First-principles data

## K2LiSb in R3m
optB88-vdW results
directionally averaged hole effective mass (harmonic mean): 0.381 mₑ
isotropic shear modulus μ (Hill approximation): 8.76 GPa
polycrystalline Young's modulus (Hill): 21.67 GPa
elastic constant C11: 36.95 GPa
elastic constant C12: 10.69 GPa

## BaSiS3 in C2/m
MGGAC results
directionally averaged hole effective mass (harmonic mean): 1.494 mₑ